Computed values

Task: estimate the r2SCAN+rVV10 result for SrSiP2 (P3m1).
Answer: E_form -0.24 eV per atom

Task: estimate the GGA-PBE result for GeHfSiZr (Pmm2) (remark: doubtful: it includes the strain energy of another functional's geometry).
Answer: E_form -0.49 eV per atom

Q: What does RPBE give for ordered Mg₀.₅Zn₀.₅O (Cm) (Cm order with 44% unlike pairs)?
A: The E_form is -1.98 eV per atom.

Q: What does GGA-PBEsol give for the chromium rhenium oxide CrReO₆ (P4mm) (remark: doubtful)?
A: The E_form is -1.58 eV per atom.

Task: estimate the PET-OMat-S (machine-learned potential) result for HfTi5N6 (P2/m).
Answer: E_form -1.78 eV per atom

Q: What does GGA-PBE give for Cs2HfCl3I3 (R3m)?
A: The E_form is -1.74 eV per atom.

Q: What does r2SCAN+D3(BJ)-ATM give for ordered MoS₀.₅Se₁.₅ (P3̄m1) (P-3m1 order with 20% unlike pairs)?
A: The E_form is -0.82 eV per atom.

Q: What does LDA give for Sb₂Te₃Y₄ (P4̄3m) (remark: doubtful: it includes the strain energy of another functional's geometry)?
A: The E_form is -0.71 eV per atom.

Task: estimate the GGA-PBE result for Al₄As₃P₄Sb₃ (R3m).
Answer: E_form -0.17 eV per atom

Q: What does MS2 give for AsGa₇Sb₆ (R3m) (remark: doubtful: it includes the strain energy of another functional's geometry)?
A: The E_form is -0.13 eV per atom.

Q: What does r²SCAN give for the tantalum zirconium antimonide Ta₃Zr₃Sb₂ (Pmm2) (remark: doubtful: it includes the strain energy of another functional's geometry)?
A: The E_form is -0.24 eV per atom.

Task: estimate the vdW-DF-C09 result for double perovskite Ba₂LiO₆Re (remark: doubtful: it includes the strain energy of another functional's geometry).
Answer: E_form -2.74 eV per atom

Task: estimate the LAK result for GeHf₂O₈Si (I4̄m2) (remark: doubtful: it includes the strain energy of another functional's geometry).
Answer: E_form -3.21 eV per atom

Task: estimate the SevenNet-l3i5 (machine-learned potential) result for Ba2SnTiO6 (P4/mmm).
Answer: E_form -2.64 eV per atom

Task: estimate the GGA-PBEsol result for the tungsten titanium carbide WTiC₂ (R3̄m).
Answer: E_form -0.55 eV per atom

Task: estimate the PBE+D3(BJ) result for ReMoSe4 (P-6m2).
Answer: E_form -0.38 eV per atom